C8H12N4 (P-1) | LDA | calculated Eg 2.85 eV
Mn2CuCd (F-43m), lattice parameters set to Mn2CuIn values | PBEsol+DMFT | largest long-lived d-shell local moment in the paramagnetic state 3.441 μ_B | largest instantaneous d-electron local moment 3.594 μ_B
Zr2Pt2Se5Te3 (P3m1), -2.4% biaxial strain in the (0001) plane | TASK | near-Fermi-level density of states (DOS, window half-width ≈ 0.4 eV) 0.209 states/eV per atom
CoPt2Cu3 (Pmmm) | LDA (remark: doubtful) | magnetocrystalline anisotropy per atom (positive favours an easy axis over an easy plane) 0.029 meV atom⁻¹ | magnetocrystalline anisotropy energy per unit volume (positive values favor an easy axis) 0.377 MJ/m³
Ba3ZnP2O (P4/mmm), at 3 GPa | HSE06 | a 4.445 Å | unit cell dimension c 10.34 Å | crystallographic density Dx 4.513 g/cm3 | average nearest-neighbor distance 2.471 Å | shortest P–X distance (X in the first shell) 2.177 Å | maximum first-shell P–neighbour separation r_max 2.177 Å
CdZn2O3 (P3m1), (10-10) in-plane biaxial strain of +2.25%, no out-of-plane cell relaxation | revPBE0 | calculated Eg 1.90 eV
Fe5Si (P-3m1) | PET-OMat-S (machine-learned potential) | stiffness matrix element C44 68.74 GPa | Poisson's ratio (Hill) 0.293 | aggregate compressional wave velocity VP 5.972 km s⁻¹ | transverse sound velocity vt of the polycrystalline aggregate 3.231 km s⁻¹ | elastic Debye temperature θD 480.7 K
W2MoS4Te2 (Cm), -2% strain applied along the [010] axis | rev-vdW-DF2 | calculated Eg 0.75 eV